| compound | symmetry | functional | ΔE_f [eV/atom] |
|---|---|---|---|
| Cr3TaS8 | R-3m | r2SCAN | -0.89 |
| Al8Pd3Y3 | C2/m | r2SCAN | -0.73 |
| CoNiZr2 | Amm2 | r2SCAN | -0.34 |
| Al3FeO8Sr2 | P21 | r²SCAN+U | -3.07 |
| AlLaZn | C2/m | r2SCAN | -0.48 |
| AlInS5Sr2 | Cmc21 | r2SCAN | -1.69 |
| GeLa2S5 | Pbam | r2SCAN | -1.65 |
| Y3Mn2Ni7 | R-3m | r2SCAN | -0.35 |
| Cr6Ge6Y | Amm2 | r2SCAN | -0.19 |
| Cu5MnZn6 | Immm | r2SCAN | -0.09 |
| YIn2Sn2 | Cmcm | r2SCAN | -0.33 |
| AgIn5Sr2 | Cmcm | r2SCAN | -0.44 |
| ScRhIrSi2 | I-4m2 | r2SCAN | -1.08 |
| ordered RhGa0.2Al0.8 | P4/mmm | r2SCAN | -1.08 |
| CoIr7 | Fm-3m | r2SCAN | 0.00 |
| Y2Ni3PdGa4 | P-4m2 | r2SCAN | -0.66 |